Calculated properties

a free-standing (100) film of 6 cation layers cut from polar orthorhombic (Pca21) HfO2, polar axis c, at +3% biaxial strain, bare by HSE06 on r2SCAN+rVV10 geometries (remark: not checked against measurements; it may have no barrier to the lower form; only metastable; the k-mesh can miss a band edge) -> electron affinity (EA) based on the bulk conduction band edge, averaged over the top and bottom surfaces 2.63 eV
dehydrated surface of amorphous SiO₂ bearing strained, exposed Si centers and 1.4 free OH groups per square nanometer, tetrakis(dimethylamido)hafnium adsorbed on a full inhibitor layer of butanethiol (bound by BuSH → C4H9S* + H*; 0.7 per nm²), 1.45 nm² slab cell, gas phase at 10 Pa by transition-state theory on r2SCAN+rVV10 (remark: not checked against measurements; one patch of a glass that a learned potential made; the slab has a lower form; with estimated vibrations) -> log10(equilibrium coverage) of the molecularly adsorbed species at 250 °C, as a fraction of sites and with reactions neglected -1.0
amorphous Al₂O₃ with 7.2 OH per 100 Å² of surface, reaction WF6 → WF5* + F*, 1.11 nm² slab cell, gas phase at 10 Pa by transition-state theory on rev-vdW-DF2//r2SCAN+rVV10 (remark: this method missed its lab check on sticking probabilities; a higher saddle may lie on the way; includes a surface proton's move; one patch of a glass that a learned potential made; other bonds change too; the product can fall back, so it assumes a further step that takes 1 s; the saddle may be that of another motion; the slab has a lower form) -> log10 of the net turnover frequency in s⁻¹ at 150 °C, neglecting competing reactions -0.2, log10 of the net turnover frequency in s⁻¹ at 250 °C, neglecting competing reactions -2.0, log10 of the net turnover frequency in s⁻¹ at 350 °C, neglecting competing reactions -3.8, log10 of the net turnover frequency in s⁻¹ at 450 °C, neglecting competing reactions -5.1
NH* on Al-terminated γ-TiAl(110), 1.37 nm² surface supercell by RPBE//rev-vdW-DF2 (remark: not checked against measurements; the surface itself rearranges; lies above a mixture of thinner and denser layers in rev-vdW-DF2) -> adlayer formation energy per adsorbate at 11.0/nm², with gaseous NH₃ and H₂ as reference states -0.35 eV
trigonal K₂Hg₇ [P3̄m1], r2SCAN-optimized geometry by r2SCAN + Boltzmann transport with a constant mean free path (remark: not checked against measurements) -> [ρ(B) − ρ(0)]/ρ(0) (orbital, B ⊥ J, mean of three axes, Bλ = 100 T nm) 3.0 %, [ρ(B) − ρ(0)]/ρ(0) (orbital, B ⊥ J, mean of three axes, Bλ = 1000 T nm) 67 %, orbital Δρ/ρ (B ∥ I, three-axis average, Bℓ = 100 T nm) 1.3 %, orbital Δρ/ρ (B ∥ I, three-axis average, Bℓ = 1000 T nm) 21 %
[Ir(OH)₃(H₂O)₃]⁺(aq), octahedral, S = 1/2 by B3LYP-D4/C-PCM with no outer waters -> length of the O–H bond to the most positive H atom 0.976 Å, zero-point energy (ZPE) 312.7 kJ mol⁻¹, coordination number of the Ir center 6
LuPdSn [P-62m], r2SCAN structure by r2SCAN+SOC + Boltzmann transport with a constant relaxation time (remark: the same calculation in r2SCAN missed its lab check on Hall coefficients for a constant mean free path; so anisotropic that a polycrystal's value can lie far from the mean) -> weak-field ordinary Hall coefficient at 295 K with the magnetic field along the a axis 0.997 ×10⁻¹⁰ m³/C, low-field ordinary R_H (295 K, H ∥ c) 31.4 ×10⁻¹⁰ m³/C, ordinary ⟨R_H⟩ (295 K, B → 0, orientation average) 11.1 ×10⁻¹⁰ m³/C
EtI adsorbed on bare TiN(100), adsorbed as the whole molecule, 0.86 per square nanometre by rev-vdW-DF2 (remark: the same calculation in r2SCAN+rVV10 missed its lab check) -> E_ads (negative for stable adsorption) -0.61 eV
wurtzite AlN(0001) capacitor with short-circuited Pd(111) electrodes, 8-cation-layer film, fcc Pd electrodes strained to the film's lattice, monodomain, sharp interfaces by LDA on r2SCAN+rVV10 geometries (remark: not checked against measurements) -> out-of-plane electric field E_z inside the film (negative if antiparallel to P) -2.2 MV/cm
free-standing (001) slab of monoclinic (P21/c) HfO₂ with 6 cation layers, 2×1 cell, bare, doped with 1 La for Hf and 1 interstitial H per 53 Å² cell, dopants in the middle layers by LDA on r2SCAN+rVV10 geometries (remark: not checked against measurements) -> dissolution energy of hexagonal La₂O₃ together with H₂O (displaced host cations form monoclinic HfO₂) 0.754 eV per La, magnitude of the dopant-induced change in the vacuum potential step across the slab 0.21 eV
interstitial O in amorphous InGaZnO4, at a site where it rests at charge 0 as a peroxide ion, with O bonded to Ga at 1.88 Å, Zn at 2.07 Å, and O bonded to Zn at 2.00 Å, Zn at 2.22 Å by HSE06 (relaxed in HSE06) (remark: a learned potential made the glass; not checked against measurements, and a related check on crystals missed; one site in one model) -> E_c − ε(0/−) 0.65 eV, ε(0/−) − E_v 1.99 eV
otherwise H-covered Si(110), band of the Si-Si stretch of SiH3 bonded to Si (mixed with the motion of the slab's own bonds; one mode per cell) at the reacting site before the step SiH3* → SiH* + H2(g) (at two bonded surface atoms (Si-SiH3 and Si-H)), 1.3 nm² cell by r2SCAN+rVV10 (remark: less sure, as it couples to atoms that were held) -> harmonic vibrational wavenumber ν̃ 451 cm^-1, harmonic wavenumber after deuteration (H → D) 445 cm^-1
GaN, P-for-N substitution (PN), spin magnetic moments of 1 and 0 μB in charge states +1 and 0, respectively by r2SCAN meta-GGA (remark: one charge would lose its carrier to a band; depends on the cell's size) -> total mass-weighted distortion ΔQ (+1/0) 0.66 amu^½ Å, max. atomic displacement, +1/0 0.03 Å
a-In–Ga–Zn–O with cation ratio In:Ga:Zn = 3:1:1, O atom (neighbours In at 2.09 Å (which has 5 O), In at 2.19 Å (6 O), In at 2.27 Å (5 O), In at 2.27 Å (5 O); 2.54 Å from the defect) at an O vacancy (charge +1; the missing O was bonded to 3 In and 1 Zn; nearest metals In at 2.1 Å, In at 2.3 Å, Zn at 2.6 Å, In at 2.7 Å and Zn at 2.9 Å) by HSE06 on r2SCAN geometries (remark: not checked against measurements; a learned potential made the glass; it may ionize in a larger cell; this form is never the stable one in HSE06) -> ¹⁷O a_iso -62.0 MHz, ¹⁷O hyperfine principal value (smallest in magnitude) -57.0 MHz, intermediate-magnitude ¹⁷O A-tensor principal component -58.0 MHz, ¹⁷O hyperfine principal value (largest in magnitude) -71.0 MHz
additional O adatom on Rh(111) already carrying 5.1 O atoms/nm², 1.57 nm² surface supercell by optB88-vdW//rev-vdW-DF2 (remark: the same calculation in rev-vdW-DF2 missed its lab check on clean surfaces; the clean surface's cell may differ in width) -> change in adsorption energy relative to the clean surface (positive = weaker binding) 0.54 eV
amorphous SiO2 with one OH group to six Si (modelled as Si36O75H6), reaction Si-O + HF → Si-F + H-O of one molecule with one Si-O bond, at one 1.61 Å bond picked as typical, with the attacked Si bonded to 4 O, and the leaving O to 2 Si at an angle of 156° to the bond by PBE0-D3(BJ) on r2SCAN+rVV10 geometries (remark: barely checked against measurements; the glass is a bond-switching model; probably about 0.2 eV too low, to judge by coupled cluster on molecules; the attacked bond doesn't fully break) -> reaction barrier measured from the free molecule and the empty glass 1.20 eV, ΔE‡ relative to the molecule's lowest minimum beside the bond 1.26 eV